free-standing (101) slab of tetragonal (P42/nmc) HfO$_2$ with 6 cation layers, indexed on a 3.6 × 3.6 × 5.2 Å cell, with 2 H2O taken up on each face, doped with 1 Ti for Hf per 45 Å² cell, dopants in the middle layers
functional: r2SCAN on r2SCAN+rVV10 geometries
remark: not checked against measurements
solution energy E$_{sol}$ referenced to rutile-phase TiO$_2$ and monoclinic HfO$_2$: 0.144 eV per Ti